Mg in place of one Ti atom 4.7 Å below the Si-terminated C54-TiSi2(111) surface, axes a < b < c
functional: RPBE on rescaled rev-vdW-DF2 geometries
remark: the same calculation in rev-vdW-DF2 missed its lab check on pure metals; the clean surface is partly reconstructed
substitution energy (Mg taken from solid Mg, Ti returned to solid Ti): 2.74 eV

the gas-phase dissociative ionization e⁻ + Sb(vinyl) → Sb + C2H3⁺ + 2 e⁻
functional: PBE0-D3(BJ)//ωB97X-D3(BJ)
remark: not checked against measurements
thermochemical threshold energy at 0 K: 11.21 eV

CH3CNCH adsorbed on Al/Ir-terminated IrAl(110)
functional: rev-vdW-DF2
remark: this method missed its lab check
formation energy (against CH4(g), NH3(g) and H2(g)): 3.30 eV

β-Si₃N₄, Ge substitutional on N, charge +2, spin 1/2, on the N site with 3 Si at a mean 1.73 Å, about C1 symmetry, nucleus: Si with 3 N at 1.69 to 1.72 Å and 1 Ge at 2.23 Å, 2.23 Å from the atom with the most spin
functional: DFT-HSE06
remark: this charge is never the stable one; the isotropic part lacks core polarization
principal ²⁹Si hyperfine value (smallest in size): -12.9 MHz
principal ²⁹Si hyperfine value (middle in size): -13.2 MHz
principal ²⁹Si hyperfine value (largest in size): -26.1 MHz

bare (110)-oriented tungsten surface, C atom (in C10H9ClHf; bonded to H, 2 C and Hf, and to W of the surface; one of 2 alike) of reacted HfCp2Cl2 (split into C10H9ClHf (on W), H (on W) and Cl (on W)), surface concentration Γ = 0.88 nm⁻²
functional: PBEsol ΔSCF on r2SCAN+rVV10 geometries
remark: not checked against measurements; other products may be lower
core-level C 1s binding-energy shift (relative to C bonded to H, 2 C and Hf in gaseous HfCp2Cl2, after adding the adsorbate-free surface's work function): -0.86 eV

SiH₄ adsorbate on the Si termination of hexagonal MoSi₂(10-11)
functional: optB88-vdW//rev-vdW-DF2
remark: the same calculation in rev-vdW-DF2 missed its lab check
adsorption energy (negative if bound): -0.28 eV

Br₂ on hydroxylated anatase TiO₂(001) with 4.7 terminal OH per nm², undissociated, 0.78 molecules/nm²
functional: r2SCAN+rVV10
remark: the real surface's reconstruction is left out
deformation energy of the surface: 0.08 eV
deformation energy of the adsorbate: 0.02 eV
interaction energy of the deformed adsorbate and surface: -0.54 eV
nonlocal dispersion term of the adsorption energy: -0.18 eV
zero-point energy change on adsorption: 0.01 eV
highest harmonic wavenumber of the adsorbate: 281 cm-1

amorphous In-Ga-Zn oxide (In:Ga:Zn = 4:1:1), O atom (bonded to 3 In and 1 Zn at 1.99 to 2.28 Å), defect-free, quenched sample 3
functional: r2SCAN with semicore states
remark: such values missed their lab check; a learned potential made the glass
quadrupole coupling C_Q of ¹⁷O: -1.09 MHz

CH₂C(CH₂)N* → CH₂CN* + CH₂* on Ni/Si-terminated NiSi(111)
functional: harmonic transition-state theory on rev-vdW-DF2
remark: this method missed its lab check on barriers; the surface itself rearranges
log10 of the forward rate constant in s⁻¹ (200 °C): -6.8
log10 of the forward rate constant in s⁻¹ (300 °C): -3.3
log10 of the forward rate constant in s⁻¹ (400 °C): -0.8
log10 of the backward rate constant in s⁻¹ (300 °C, per site at unit coverages): -1.6

amorphous Si₄₀O₄₀N₁₈C₁₀H₁₄ cell representing SiOCN with 11 at.% H, reaction Si-O + H2O → Si-OH + H-O of one molecule with one Si-O bond, in the TS for cleavage of one 1.65 Å bond selected for a low saddle-point energy, between the attacked Si (bonded to 2 O, 2 N) and the leaving O (bonded to 2 Si, bond angle 134°)
functional: r2SCAN+rVV10
remark: the glass is a bond-switching model
Bader charge of the attacked Si: 3.18 e
Bader charge of the leaving O: -1.53 e
Bader charge of the molecule's O: -1.41 e
Bader charge of the transferred H: 0.64 e

gas-phase dissociation SiH(OMe)3⁺ → Si(OMe)3 + H⁺
functional: ωB97M-V//ωB97X-D3(BJ)
remark: not checked against measurements
dissociation energy at 0 K: 7.87 eV

α-Al₂O₃ [R-3c], O self-interstitial, charge -1, spin 1/2, about C2 symmetry, nucleus: Al with 6 O at 1.82 to 2.02 Å, 3.95 Å from the atom with the most spin, mean of 2 alike
functional: DFT-HSE06
remark: this charge is never the stable one
quadrupole coupling eQVzz/h of ²⁷Al: -8.79 MHz
field-gradient asymmetry η: 0.30
net spin on the atom (in its Voronoi cell): 0.003 electrons
net s spin on the atom (in its PAW sphere): 0.001 electrons
net p spin on the atom (in its PAW sphere): 0.002 electrons
net d spin on the atom (in its PAW sphere): 0.001 electrons

SiH₃N(CH₃)₂(ads) → N(CH₃)₂(ads) + SiH₃(ads) on IrSi(011) with Si termination, axes b < a < c
functional: harmonic transition-state theory on optB88-vdW//rev-vdW-DF2
remark: the same calculation in rev-vdW-DF2 missed its lab check on barriers; it probably has a faster way to split; only an estimate, as no saddle converged
log10 of the backward rate constant in s⁻¹ (300 °C, per site at unit coverages): 2.9
log10 of the reaction probability per collision from the gas (300 °C): 0.0

gaseous triethylarsine (AsEt3), As atom (bonded to 3 C), isolated molecule
functional: RPBE ΔSCF on r2SCAN+rVV10 geometries
remark: its lab check passed, but lacked some of these elements; its calibration, in a metal, may not carry over
core-level As 3d5/2 binding energy (from the vacuum level, calibrated to one measured line): 47.20 eV

Pca2_1 ZrO₂ (111) slab in vacuum (5 cation layers), polarization along c, fluorine substituted for oxygen 2:1 on both surfaces, 1 O replaced per surface per 46 Å² cell
functional: r2SCAN+rVV10
remark: not checked against measurements; it may have no barrier to the lower form; only metastable; the k-mesh can miss a band edge
ionisation energy (polarization's positive face): 6.88 eV
ionisation energy (polarization's negative face): 8.13 eV
electron affinity (polarization's positive face): 3.39 eV
electron affinity (polarization's negative face): 4.65 eV
calculated band gap (counting any surface states): 3.48 eV

gaseous IrOBr, name: bromooxoiridium
functional: ωB97M-V//ωB97X-D3(BJ)
remark: not checked against measurements
vertical ionization energy: 9.92 eV
adiabatic ionization energy: 9.82 eV
vertical electron affinity: 2.49 eV

cubic GaP, complex formed by an Al substitutional on Ga and a Ga vacancy, at the global minimum of its migration energy profile
functional: DFT-r2SCAN
remark: a rival form or path lies close; not checked against measurements
isotropic principal value of the elastic dipole (positive if it expands the crystal) (charge -3, Fermi level at the valence band top): -6.0 eV

CuAl₂(001) surface reaction C₂H₂* → CHC* + H* (θ phase, Al-terminated slab, 13.7 at./nm² of preadsorbed O), in-plane cell area 1.46 nm²
functional: rev-vdW-DF2
remark: this method missed its lab check on clean surfaces' barriers; the layer has a lower arrangement that the search missed; the surface itself rearranges; counts from the reactant's rearranged layer; may include a further rebuilding of the surface
energy of the transition state relative to the gas-phase reactant: 0.61 eV
energy of the transition state less that on the clean surface, both relative to the gas: 1.26 eV

Co + Ag system (two neutral atoms in free space), pair energy minus the sum of the isolated-atom energies, lowest state found
functional: scalar-relativistic r2SCAN
remark: not checked against measurements; r2SCAN's free Co atom has a configuration that isn't the lowest in CCSD(T)
interaction energy (1 Å apart): 131.8 eV
interaction energy (1.1 Å apart): 84.06 eV
interaction energy (1.2 Å apart): 53.71 eV
interaction energy (1.3 Å apart): 34.16 eV
interaction energy (1.4 Å apart): 21.64 eV
interaction energy (1.5 Å apart): 13.46 eV

Sc-doped antipolar orthorhombic Pbca ZrO₂ with 6.25% Sc on the cation sites and 1.56% charge-compensating O vacancies on the O sites, epitaxial constraint: polar phase (001), biaxial strain 0%, orientation of lowest energy for this phase, 1 SQS, Zr₃₀Sc₂O₆₃
functional: DFT-r2SCAN
remark: not checked against measurements
shortest edge of the pseudocubic cell: 5.053 Å
middle edge of the pseudocubic cell: 5.071 Å
longest edge of the pseudocubic cell: 5.276 Å

amorphous In-Zn-O with In:Zn = 1:3, O atom (of a hydroxyl; neighbours Zn at 1.94 Å (which has 4 O), Zn at 1.97 Å (4 O), Zn at 2.09 Å (4 O); H at 1.015 Å; 1.02 Å from the defect) at interstitial H (charge +1; as a hydroxyl; nearest metals Zn at 2.4 Å, Zn at 2.5 Å, Zn at 2.5 Å, Zn at 2.5 Å and In at 2.6 Å), 1 eV broadening applied, energy calibrant: measured ZnO peak
functional: r2SCAN with a full core hole
remark: such values missed their lab check; a learned potential made the glass
onset of the O K-edge absorption (where the cross-section reaches 0.25 Mb): 533.69 eV
centroid of the O K-edge absorption (over 528 to 548 eV): 540.07 eV
peak energy of the O K-edge absorption (1st of 3 peaks): 537.2 eV
peak energy of the O K-edge absorption (2nd of 3 peaks): 541.5 eV
peak energy of the O K-edge absorption (3rd of 3 peaks): 546.0 eV

wurtzite AlN [P6₃mc], Li substitutional on Al, ground-state structure at each charge state q
functional: DFT-HSE06
remark: not checked against measurements
relaxation volume (charge -2, Fermi level at the valence band top): 4.0 Å³
relaxation volume (charge -2, Fermi level at the conduction band bottom): -10.0 Å³
slope of the formation energy with tensile biaxial strain in the (001) plane (charge -2, Fermi level at the valence band top): -314 meV/%
slope of the formation energy with tensile strain under uniaxial stress along [100] (charge -2, Fermi level at the valence band top): -111 meV/%

bare Pt(111), reaction MoCl5 → MoCl4* + Cl* at a full inhibitor layer of (dimethylamino)trimethylsilane (bound by SiMe3(NMe2) → SiC5H14N* + ½ H2; 1.8 per nm²), less one molecule per cell,, 1.67 nm² cell, gas at 10 Pa
functional: transition-state theory on r2SCAN+rVV10
remark: not checked against measurements; an unconfirmed saddle; the product can fall back, so it assumes a further step that takes 1 s; with estimated vibrations
log10 of the net rate per site in s⁻¹, ignoring competing reactions (250 °C): 1.2
log10 of the net rate per site in s⁻¹, ignoring competing reactions (400 °C): 1.1
log10 of the net rate per site in s⁻¹, ignoring competing reactions (550 °C): 1.0

adsorbed SiH on Mo(110) with preadsorbed SiCl at 7.1 per nm², in-plane cell area 1.12 nm²
functional: optB88-vdW//rev-vdW-DF2
remark: the same calculation in rev-vdW-DF2 missed its lab check on clean surfaces
formation energy (against SiH4(g) and H2(g)): -0.59 eV
change in adsorption energy from the clean surface (positive if weaker): 0.80 eV